First-principles data

At the r2SCAN on r2SCAN+rVV10 geometries level, a Mo atom (in F5Mo; bonded to 5 F, and to O of the surface) of reacted MoF6 (split into F5Mo (on O) and F (on Hf)) on aminated monoclinic HfO2(001), with 3.8 bridging NH2 and 3.8 bridging OH per nm² (coverage 0.95 per nm²) (remark: the surface is metastable, as it has a lower form; other products may be lower; less sure, as electrons probably drifted into a level that the hole pulls down) shows a Bader charge on core-ionised Mo, counting the hole's positive charge of 2.78 e and a change in adsorbate Bader electron population from the ground state to the core-hole state (overestimates electron transfer) of 0.70.

According to r2SCAN on r2SCAN+rVV10 geometries, a surface Mo atom (bonded to O and 10 Mo, and to O of the adsorbate; 1.1 Å below the adsorbate-free surface's top heavy atom) beside reacted dicobalt hexacarbonyl tert-butylacetylene (rearranged) on Mo(110) slab with a p(2×1) array of O adatoms in threefold-coordinated hollows (½ monolayer) (0.55 nm⁻² coverage) (remark: other products may be lower) has a ground-state partial charge on Mo from Bader analysis of 0.64 e and a Bader charge on core-ionised Mo, counting the hole's positive charge of 0.19 e.

At the r2SCAN level, an interstitial Mo atom in sp²-bonded a-BN (defect charge 0, energetically preferred site of each cell, arithmetic mean over cells) (remark: the glass is a bond-switching model) shows a Bader charge of Mo of 1.17 e and a total magnetisation of 1.3 Bohr magnetons.

According to r2SCAN, the P_S–V_Mo complex in 2H-MoS2 (P63/mmc) (2H polytype, at the measured lattice, charge -3, atom: Mo with 5 S at 2.36 to 2.42 Å and 1 P at 2.47 Å, 2.5 Å from the defect) has a ground-state q_Bader(Mo) of 1.11 e and a defect-induced change in the Bader charge on molybdenum of -0.13 e.

At the r2SCAN on r2SCAN+rVV10 geometries level, a Mo atom (in C5MoO5; bonded to 4 C and O, and to 2 Pd of the surface) of reacted Mo(CO)6 (split into C5MoO5 (on Pd) and CO (on Pd)) on bare Pd(111) (coverage 0.95 per nm²) (remark: other products may be lower) shows a ground-state partial charge on Mo from Bader analysis of 1.41 e, a Bader charge on core-ionised Mo, counting the hole's positive charge of 1.02 e and a change in adsorbate Bader electron population from the ground state to the core-hole state (overestimates electron transfer) of 1.04.

At the r2SCAN level, (111) cleavage with Mo replacing Co atoms at the fracture plane in CoSi2 (Fm-3m) (fluorite (C1) structure, 2.05 Mo atoms/nm², i.e. 1 per 4 primitive cells of the cleavage plane, no net charge in the cell, fracture between atomic planes separated by 1.53 Å, both surfaces terminated by Si, Mo located on the relaxed fracture surface) shows a Bader charge on Mo of 0.19 e, a closest Mo-Si contact of 2.512 Å and a vertical position of Mo with respect to the outermost host atom (positive outward) of -0.52 Å.

At the r2SCAN level, a single interstitial Mo atom in a-TiSi2O6 (defect charge +2, energetically preferred site of each cell, arithmetic mean over cells) (remark: a learned potential made the glass) shows a Bader charge of Mo of 1.88 e and a total magnetisation of 2 Bohr magnetons.

At the r2SCAN level, molybdenum diffusing by the vacancy mechanism in NbB2 (P6/mmm) (substituting for Nb, as a complex with a vacant Nb site) shows a QTAIM charge of Mo in the ground-state configuration of 1.01 e, a m_Mo, lowest-energy state of 0 Bohr magnetons, a ground-state relaxation volume of -6.3 Å³, a shortest Mo–B interatomic distance in the most stable configuration of 2.40 Å and a shortest Mo–Nb interatomic distance in the most stable configuration of 3.07 Å.

According to r2SCAN on r2SCAN+rVV10 geometries, a Mo atom (in Cl2MoO2; bonded to 2 O and 2 Cl, and to 2 O of the surface) of reacted MoO2Cl2 (split into Cl2MoO (on O) and O (on Si)) on Si(111) surface with each topmost Si atom capped by one OH (0.87 nm⁻² coverage) (remark: an idealized termination; other products may be lower) has a ground-state partial charge on Mo from Bader analysis of 2.02 e.

According to r2SCAN, a single interstitial Mo atom in a-ZrSiO4 (defect charge 0, energetically preferred site of each cell, arithmetic mean over cells) (remark: a learned potential made the glass) has a Bader charge of Mo of 0.85 e and a total magnetisation of 2 Bohr magnetons.

At the r2SCAN level, migration of the molybdenum interstitial in TiSi (Pnma) (b < c < a) shows a QTAIM charge of Mo in the ground-state configuration of -0.39 e, a m_Mo, lowest-energy state of 0 Bohr magnetons, a ground-state relaxation volume of 25.5 Å³, a shortest Mo–Si interatomic distance in the most stable configuration of 2.35 Å and a shortest Mo–Ti interatomic distance in the most stable configuration of 2.49 Å.